Simulation summary

| Compound | System | Theory | Result |
|---|---|---|---|
| single Cr atom on freestanding pristine graphene | at its adsorption site | r2SCAN+rVV10 | Bader partial charge of chromium 0.28 e; Hirshfeld-partitioned spin magnetization on Cr 5.40 μ_B; total spin moment of the cell 6 μ_B; nearest-neighbour Cr–C distance 2.43 Å |
| one Cr atom on free-standing monolayer 1H-WS2 with a vacancy of one W and all its six S neighbours | where it lands | r2SCAN+rVV10 | Bader partial charge of chromium 0.65 e; Hirshfeld-partitioned spin magnetization on Cr 3.88 μ_B; total spin moment of the cell 0 μ_B; nearest-neighbour Cr–W distance 3.01 Å |